formula & space group & case & theory & remark & result \\
\hline
gaseous LaCl3(OH2) & - & name: aquatrichlorolanthanum & binary-encounter-Bethe (BEB) theory on G0W0 levels//ωB97X-D3(BJ) & not checked against measurements & total electron-impact ionization cross section at the peak 18.5 Å²; electron kinetic energy at the ionisation cross-section peak (E$_{peak}$) 68 eV \\
CuAu-I ordered InGaAs2 & P-4m2 & Cd on Ga's site, an ordered alloy, in its lowest form at each charge & r²SCAN & not checked against measurements & relaxation volume in charge state -1 with the Fermi level at the valence band maximum 9.8 Å^3; trace of the relaxation volume tensor for q = -1, E$_F$ at the CBM -5.5 Å^3; slope of defect formation energy vs. (001) biaxial tensile strain, charge state -1, Fermi level at VBM -21 meV/%; strain derivative of the defect formation energy, dE_f/dε, for uniaxial tensile stress along [100] (tetragonal cell axes), q = -1, E$_F$ at the VBM -10 meV/% \\
the reaction Ir(cod)(Cp)* → Ir(cyclo[CCHCHCHCH])(cod)* + H* on Ir(211) precovered with 5.5 H per nm² & - & 1.82 nm² cell, cod: 1,5-cyclooctadiene & r2SCAN+rVV10//rev-vdW-DF2 & the same calculation in rev-vdW-DF2 missed its lab check on clean surfaces' barriers; the barrier may be far too high, as the path may not begin at the reactant's lowest pose; the clean surface's value is doubtful & ΔΔE_TS (covered − clean, each vs. gas phase) 0.88 eV \\
reaction Rh(CH2CHCHCH2)(Cp)* → Rh(Cp)* + CH2CHCHCH2* on Rh(111) precovered with 1.9 (Cp) per nm² & - & slab cell with a surface area of 1.57 nm² & RPBE//rev-vdW-DF2 & the barrier may be too high, as the path starts above the reactants' lowest state; DFT didn't follow the whole path; the clean surface's value is doubtful; it binds differently on the clean surface & ΔΔE_TS (covered − clean, each vs. gas phase) 2.91 eV \\
anatase TiO2 & I41/amd & Al on Ti's site next to Y on Ti's site, charge -2 & r²SCAN & - & O Bader charge (one atom, 1.2 Å from the defect center) -1.31 e; O Bader charge (one atom, 1.4 Å from the defect center) -1.28 e; average Bader charge of 2 O atoms 2.6 Å from the defect center -1.26 e; average Bader charge of 2 O atoms 2.9 Å from the defect center -1.20 e; O Bader charge (one atom, 3.0 Å from the defect center) -1.24 e; average Bader charge of 2 Ti atoms 3.0 Å from the defect center 2.30 e \\
clean (0001) face of beta-Si$_3$N$_4$ & - & etch step Br2(g) → Br (on 1 N and 1 Si) + Br (on 1 Si) (Br2 breaking its Br-Br bond), A$_{cell}$ = 1.50 nm² & r2SCAN+rVV10 & not checked against measurements; the surface is metastable, as it has a lower form & energy change on adsorption of the intact reactant (negative if bound) -1.47 eV; product energy minus the sum of the isolated reactant energies -1.84 eV; reaction energy of the same dissociation, from separated reactants to the lowest product found (bonding may differ from the equation) -2.32 eV \\
gas-phase dissociation P(NH2)(NHtBu)2⁺ → P(NHtBu)2⁺ + NH2 & - & - & ωB97M-V//ωB97X-D3(BJ) & not checked against measurements & ΔE of dissociation at 0 K 1.73 eV \\
dimerized Si(100) (2×1) with a single Cl chemisorbed on every dimer atom & - & one impact of a neutral 50 eV Ar atom, incident at 30° from the normal, on a line that passes 1.19 Å from Cl 1.9 Å above the top and 1.03 Å from Si 1.2 Å below the top, slab at 0 K, at the moment of the greatest force on the projectile & r2SCAN+rVV10 on r2SCAN geometries & not checked against measurements; one trajectory, not a mean & system potential energy measured from that of the unperturbed target and the free projectile 12.32 eV \\